r2SCAN+rVV10 run on Ca₂Pd₂Si (space group C2/c) finished: ΔH_f = -0.8 eV atom⁻¹
r2SCAN+rVV10 run on Ti₃Zn₂O (space group P4₁32) (remark: the magnetic order is undecided) finished: highest magnetic moment on any atom = 0.30 μ_B, magnetisation μ_0M = 0.22 T, magnitude of the spin polarization at the Fermi level = 39 %, E(lowest non-FM order) − E(FM) = 2 meV per magnetic atom
GGA-PBEsol run on La₃Ga (space group Pm-3m) finished: modulus of rigidity (G) = 21 GPa, modulus of elasticity = 54 GPa
r²SCAN run on L12 TiCo3 (space group Pm-3m), (111) surface finished: r2SCAN-calculated adsorption energy E_ads for H₂O = -0.98 eV, r2SCAN-calculated adsorption energy E_ads for NH₃ = -1.29 eV, r²SCAN relative adsorption energy ΔΔE_ads(H₂O − NH₃) = 0.306 eV